According to r²SCAN, Sc$_2$CrMoN$_5$ (P$\bar{1}$, no. 2) has a volume of 11 Å³/atom.

According to r²SCAN, AlVO4-type AlPO$_4$ has a density of 3.30 g/cm³, an energy above competing phases of 39 meV/atom and a cohesive energy of 5.88 eV/atom. In the lab, AlPO4 (berlinite, P3121) shows a density of 2.62 g/cm³ (calculated from X-ray cell).

At the r²SCAN level, MnSc$_2$In$_2$Al$_3$O$_{12}$ (P$\bar{6}$m2, no. 187) shows a largest atomic moment of 3.02 μB, a magnetisation of 0.00 T and a lead of parallel spins over the best other order of -147 meV per magnetic atom.

At the r2SCAN+rVV10 level, ScGeSeF$_5$ (Imma, no. 74) shows a bulk modulus of 50 GPa.

At the derived from the RPA on a second structure type (on r2SCAN's orbitals) level, ZrNH (P$\bar{6}$2m, no. 189) shows an absolute RPA energy difference from the ZrBeSi-type form of 112 meV per atom.

According to r2SCAN+U, Ti$_2$RuO$_6$ (P2$_1$/c, no. 14) has a largest atomic moment of 0.98 μB, a magnetisation of 0.00 T and a lead of parallel spins over the best other order of -171 meV per magnetic atom.

According to r²SCAN, 2H-Ge$_{0.5}$Si$_{0.5}$ has a density of 3.93 g/cm³ and a cohesive energy of 4.25 eV/atom.

According to r²SCAN, HfNbMn$_3$Zn(11$\bar{2}$0) (P6$_3$mc, no. 186) has a work function of 4.0 eV.

According to r²SCAN, BaCu$_2$NbN$_3$ (Cm, no. 8) (nonmagnetic calculation) has a density of 6.41 g/cm³, a cohesive energy of 4.95 eV/atom and a states at Fermi level of 0.115 per eV per atom.

At the r²SCAN level, Sm2MoMn3Ge4 (P-4m2) (remark: 4f moments left out) shows a magnetic moment of 0.2 μB/atom.

According to r²SCAN, MnRuSi (P$\bar{6}$2m, no. 189) has a density of 7.58 g/cm³, an energy above competing phases of -30 meV/atom, a cohesive energy of 5.29 eV/atom and a states at Fermi level of 0.27 per eV per atom.

At the HSE level, FeIn$_2$Te$_4$ (Cm, no. 8) shows a calculated band gap of 1.3 eV.

According to r²SCAN, MgSe (I4/mcm, no. 140) has a formation energy of -1.4 eV/atom. Measurements on MgSe (phase not stated) find a formation enthalpy of -65.2 kcal/mol (298 K).

At the r2SCAN+rVV10 level, Mg$_2$VSe$_4$F (P2$_1$/m, no. 11) shows a formation energy of -1.4 eV/atom.

At the vdW-DF3-opt2 level, RhSbS3 (R-3) shows a volume of 21 Å³/atom.

At the r2SCAN+U level, Ni$_2$MnGeO$_6$ (R3, no. 146) (remark: the magnetic order is undecided) shows a largest atomic moment of 2.62 μB, a magnetisation of 0.12 T and a lead of parallel spins over the best other order of -21 meV per magnetic atom.